First-principles data

| crystal | space group | case | method | surface energy per unit area [J/m^2] |
|---|---|---|---|---|
| LaRbSe2(11-20) | R-3m, rhombohedral | 8.8 Å film | DFT-PBEsol | 0.57 |
| Al3RhSc3Sn2(10-10) | P-62m, hexagonal | 18.0 Å film | DFT-PBEsol | 1.21 |
| Cd3MgS2Se2(11-20) | R3m, rhombohedral | 10.5 Å film | DFT-PBEsol | 0.40 |
| F6FeMgSn(100) | C2, monoclinic | 7.9 Å film | DFT (r2SCAN) | 0.43 |